Calculated properties

r2SCAN+rVV10 gives LaCu2InO4 (P-3m1) (remark: doubtful) a mh* (harmonic average over directions) of 3.619 m_e.
r²SCAN gives neutral V_Ag in tetragonal Au2AgAlTe4 (I-42m) (32-atom simulation cell) an average displacement of first-nearest-neighbor atoms away from the defect site of -0.224 Å and a displacement d_max of the most displaced host atom of 0.230 Å.